Relaxed structures from a DFT study of atomic I adsorbed on Ni/Si-terminated NiSi(111) precovered with 2.6 PF3 per nm²

They can include metastable forms and reference structures, such as a clean host or a free molecule. Learned potentials proposed many of the starting structures, and made any amorphous part.

A slab (F9INi42P3Si48), relaxed in rev-vdW-DF2 with the first 51 atoms held:
103
Lattice="12.2077 0 0 -3.6401 9.4845 0 0 0 25" pbc="T T F"
Si 10.925 0.632 6
Si 5.643 3.794 6
Si 0.36 6.955 6
Ni 10.224 2.833 6.214
Ni 4.942 5.995 6.214
Ni -0.341 9.156 6.214
Si 5.426 0.475 6.349
Si 0.144 3.637 6.349
Si 7.069 6.798 6.349
Si 1.746 1.488 6.425
Si 8.671 4.65 6.425
Si 3.389 7.811 6.425
Ni 3.874 2.291 6.56
Ni -1.409 5.453 6.56
Ni 5.516 8.614 6.56
Si 8.455 1.331 6.774
Si 3.172 4.492 6.774
Si -2.11 7.654 6.774
Ni 6.365 2.25 7.511
Ni 1.083 5.412 7.511
Ni 8.008 8.573 7.511
Ni -0.119 1.743 7.78
Ni 6.806 4.905 7.78
Ni 1.523 8.066 7.78
Si 9.998 2.662 8.517
Si 4.716 5.824 8.517
Si -0.567 8.985 8.517
Ni 2.372 1.702 8.731
Ni 9.297 4.863 8.731
Ni 4.015 8.025 8.731
Si 6.102 0.357 8.942
Si 4.499 2.505 8.866
Si 0.82 3.518 8.942
Si -0.783 5.667 8.866
Si 7.745 6.68 8.942
Si 6.142 8.828 8.866
Ni 8.229 1.16 9.077
Ni 2.947 4.321 9.077
Ni -2.336 7.483 9.077
Si 0.603 0.2 9.291
Si 7.528 3.361 9.291
Si 2.246 6.522 9.291
Ni 10.721 1.119 10.028
Ni 5.438 4.28 10.028
Ni 0.156 7.441 10.028
Ni 4.236 0.612 10.296
Ni -1.046 3.773 10.296
Ni 5.879 6.934 10.296
Si 2.147 1.531 11.033
Si 9.072 4.692 11.033
Si 3.789 7.854 11.033
Ni 6.727 0.564 11.222
Ni 8.359 6.881 11.227
Ni 1.412 3.731 11.269
Si 8.874 1.395 11.405
Si 5.165 2.376 11.447
Si 3.572 4.527 11.387
Si -0.125 5.555 11.404
Si -1.701 7.693 11.39
Si 6.803 8.706 11.435
Ni -3.258 9.47 11.544
Ni 7.307 3.164 11.566
Ni 2.026 6.326 11.556
Si -0.329 2.202 11.871
Si 6.604 5.379 11.863
Si 1.325 8.548 11.854
Ni 9.785 3.176 12.634
Ni 4.509 6.316 12.573
Ni -0.767 9.48 12.575
Ni 3.26 2.638 12.807
Ni -2.005 5.802 12.772
Ni 4.91 8.977 12.796
Si 6.556 0.352 13.597
Si 1.244 3.482 13.645
Ni 0.448 5.678 13.595
Si 8.21 6.657 13.611
Ni 7.371 8.878 13.644
Ni 5.722 2.557 13.66
Si 0.931 0.08 13.845
Si 7.841 3.271 13.916
Si 4.17 4.398 13.949
Si 2.56 6.379 13.882
Si 9.449 1.256 13.986
Si -1.109 7.547 13.965
Si 4.148 1.062 14.237
Ni -0.529 1.948 14.229
Ni 6.375 5.123 14.218
Si 5.79 7.404 14.21
Ni 1.109 8.252 14.19
Si -1.186 4.263 14.309
P -0.365 1.657 16.327
P 6.244 5.224 16.329
P 1.185 8.283 16.299
I -1.874 4.999 16.632
F 0.189 0.254 16.805
F 4.846 5.535 17.005
F 2.296 9.166 16.993
F 7.101 6.265 17.149
F 1.473 6.933 17.06
F 0.624 2.556 17.165
F 6.592 3.931 17.16
F -0.049 8.757 17.163
F 10.591 1.685 17.285

A slab (F9INi42P3Si48), relaxed in rev-vdW-DF2 with the first 51 atoms held:
103
Lattice="12.2077 0 0 -3.6401 9.4845 0 0 0 25" pbc="T T F"
Si 10.925 0.632 6
Si 5.643 3.794 6
Si 0.36 6.955 6
Ni 10.224 2.833 6.214
Ni 4.942 5.995 6.214
Ni -0.341 9.156 6.214
Si 5.426 0.475 6.349
Si 0.144 3.637 6.349
Si 7.069 6.798 6.349
Si 1.746 1.488 6.425
Si 8.671 4.65 6.425
Si 3.389 7.811 6.425
Ni 3.874 2.291 6.56
Ni -1.409 5.453 6.56
Ni 5.516 8.614 6.56
Si 8.455 1.331 6.774
Si 3.172 4.492 6.774
Si -2.11 7.654 6.774
Ni 6.365 2.25 7.511
Ni 1.083 5.412 7.511
Ni 8.008 8.573 7.511
Ni -0.119 1.743 7.78
Ni 6.806 4.905 7.78
Ni 1.523 8.066 7.78
Si 9.998 2.662 8.517
Si 4.716 5.824 8.517
Si -0.567 8.985 8.517
Ni 2.372 1.702 8.731
Ni 9.297 4.863 8.731
Ni 4.015 8.025 8.731
Si 6.102 0.357 8.942
Si 4.499 2.505 8.866
Si 0.82 3.518 8.942
Si -0.783 5.667 8.866
Si 7.745 6.68 8.942
Si 6.142 8.828 8.866
Ni 8.229 1.16 9.077
Ni 2.947 4.321 9.077
Ni -2.336 7.483 9.077
Si 0.603 0.2 9.291
Si 7.528 3.361 9.291
Si 2.246 6.522 9.291
Ni 10.721 1.119 10.028
Ni 5.438 4.28 10.028
Ni 0.156 7.441 10.028
Ni 4.236 0.612 10.296
Ni -1.046 3.773 10.296
Ni 5.879 6.934 10.296
Si 2.147 1.531 11.033
Si 9.072 4.692 11.033
Si 3.789 7.854 11.033
Ni 6.708 0.547 11.233
Ni 1.442 3.716 11.216
Ni 8.338 6.898 11.263
Si 8.844 1.362 11.394
Si 3.592 4.506 11.417
Si -0.111 5.528 11.442
Si -1.714 7.669 11.376
Si 6.79 8.719 11.418
Si 5.192 2.358 11.572
Ni 7.302 3.164 11.614
Ni 2.03 6.311 11.558
Ni -3.262 9.48 11.552
Si -0.298 2.22 11.847
Si 6.606 5.378 11.756
Si 1.319 8.527 11.852
Ni 9.818 3.14 12.547
Ni -0.784 9.448 12.542
Ni 4.49 6.323 12.566
Ni -2.017 5.777 12.795
Ni 4.919 8.95 12.815
Ni 3.3 2.639 12.868
Si 6.55 0.274 13.6
Si 1.267 3.496 13.598
Ni 0.439 5.694 13.645
Si 8.169 6.609 13.647
Ni 7.371 8.827 13.608
Si 0.915 0.05 13.878
Si 7.96 3.379 13.904
Ni 6.4 5.072 13.936
Si 2.567 6.416 13.902
Si -1.144 7.539 13.929
Si 9.448 1.238 13.96
Si 4.145 4.474 14.014
Ni 5.729 2.568 14.122
Si 4.092 0.988 14.195
Ni -0.535 1.913 14.177
Si 5.786 7.319 14.233
Ni 1.074 8.237 14.225
Si -1.15 4.214 14.271
P 5.99 2.61 16.223
P -0.497 1.924 16.288
P 0.833 8.107 16.314
I 5.193 7.359 16.661
F 7.005 1.585 16.861
F 6.535 3.908 16.936
F 11.96 0.556 17.033
F 0.617 2.777 17.014
F 0.85 6.671 16.964
F -0.488 8.639 17.003
F 10.47 2.402 17.142
F 4.762 2.351 17.188
F 1.864 8.797 17.284

A slab (F9INi42P3Si48), relaxed in rev-vdW-DF2 with the first 51 atoms held:
103
Lattice="12.2077 0 0 -3.6401 9.4845 0 0 0 25" pbc="T T F"
Si 10.925 0.632 6
Si 5.643 3.794 6
Si 0.36 6.955 6
Ni 10.224 2.833 6.214
Ni 4.942 5.995 6.214
Ni -0.341 9.156 6.214
Si 5.426 0.475 6.349
Si 0.144 3.637 6.349
Si 7.069 6.798 6.349
Si 1.746 1.488 6.425
Si 8.671 4.65 6.425
Si 3.389 7.811 6.425
Ni 3.874 2.291 6.56
Ni -1.409 5.453 6.56
Ni 5.516 8.614 6.56
Si 8.455 1.331 6.774
Si 3.172 4.492 6.774
Si -2.11 7.654 6.774
Ni 6.365 2.25 7.511
Ni 1.083 5.412 7.511
Ni 8.008 8.573 7.511
Ni -0.119 1.743 7.78
Ni 6.806 4.905 7.78
Ni 1.523 8.066 7.78
Si 9.998 2.662 8.517
Si 4.716 5.824 8.517
Si -0.567 8.985 8.517
Ni 2.372 1.702 8.731
Ni 9.297 4.863 8.731
Ni 4.015 8.025 8.731
Si 6.102 0.357 8.942
Si 4.499 2.505 8.866
Si 0.82 3.518 8.942
Si -0.783 5.667 8.866
Si 7.745 6.68 8.942
Si 6.142 8.828 8.866
Ni 8.229 1.16 9.077
Ni 2.947 4.321 9.077
Ni -2.336 7.483 9.077
Si 0.603 0.2 9.291
Si 7.528 3.361 9.291
Si 2.246 6.522 9.291
Ni 10.721 1.119 10.028
Ni 5.438 4.28 10.028
Ni 0.156 7.441 10.028
Ni 4.236 0.612 10.296
Ni -1.046 3.773 10.296
Ni 5.879 6.934 10.296
Si 2.147 1.531 11.033
Si 9.072 4.692 11.033
Si 3.789 7.854 11.033
Ni 6.711 0.588 11.214
Ni 8.367 6.881 11.221
Ni 1.438 3.729 11.254
Si 8.858 1.364 11.377
Si 5.152 2.401 11.415
Si 3.58 4.543 11.409
Si -0.11 5.543 11.436
Si -1.7 7.691 11.409
Si 6.819 8.694 11.438
Ni 0.38 0.007 11.566
Ni 7.298 3.161 11.563
Ni 2.031 6.35 11.61
Si 1.344 8.55 11.803
Si -0.326 2.217 11.864
Si 6.602 5.39 11.865
Ni 9.787 3.143 12.563
Ni 4.506 6.321 12.609
Ni -0.813 9.475 12.566
Ni 3.278 2.627 12.801
Ni -1.999 5.806 12.804
Ni 4.922 8.944 12.771
Si 6.598 0.347 13.576
Ni 5.732 2.524 13.646
Si 1.261 3.446 13.624
Si 8.207 6.672 13.596
Ni 0.445 5.676 13.664
Ni 7.368 8.859 13.658
Si 0.933 0.055 13.927
Si 9.441 1.222 13.935
Si 7.856 3.22 13.878
Si 4.226 4.364 13.973
Si 2.589 6.169 14.014
Si -1.055 7.553 14.032
Ni 1.176 8.196 14.037
Si 4.184 0.951 14.117
Ni -0.562 1.92 14.212
Si -1.149 4.213 14.219
Ni 6.424 5.103 14.21
Si 5.762 7.399 14.258
P -0.746 1.959 16.312
P 6.591 5.115 16.313
I 2.638 7.615 16.261
P 3.583 1.358 16.36
F 3.123 2.79 16.807
F 10.137 2.467 17.015
F 6.94 3.75 17.034
F 7.702 6.011 16.992
F 11.595 0.593 17.095
F 2.582 0.465 17.175
F 0.28 2.799 17.176
F 4.849 1.211 17.271
F 5.382 5.519 17.253
